Simulation summary

formula	symmetry	method	result
Cs2AuTaS4	C2	r2SCAN+rVV10	formation energy -1.19 eV atom⁻¹
Fe₂CaO₄	I-4	DFT (PBE)	magnetic moment per atom 0.00 μB/atom
Ba₂O₂F₂	I4₁md	DFT (r2SCAN)	magnetic moment per atom 0.00 μB/atom
CoBaNaC₂	P3m1	DFT (r2SCAN)	magnetic moment per atom 0.00 μB/atom
FeCoBi₂O₆	P1	r2SCAN+U	maximum on-site magnetic moment 3.88 μB; J_s 0.19 T; energy of the lowest non-ferromagnetic order relative to the ferromagnetic state -164 meV per magnetic atom
Fe₇Mn₄Ge₄	P-43m	DFT (PBE)	calculated density 8.28 g cm⁻³; E_hull (compound itself excluded from the hull) 36 meV atom⁻¹; E_coh per atom 4.40 eV atom⁻¹; electronic density of states at the Fermi level N(E_F) 0.88 per eV per atom
(SCl2)(POCl3)	P-1	r2SCAN+D4	V/N 25.8 Å³ per atom
NiCuSi	P63/mmc	DFT (r2SCAN)	calculated density 7.44 g cm⁻³; E_hull (compound itself excluded from the hull) 48 meV atom⁻¹; E_coh per atom 4.68 eV atom⁻¹; electronic density of states at the Fermi level N(E_F) 0.23 per eV per atom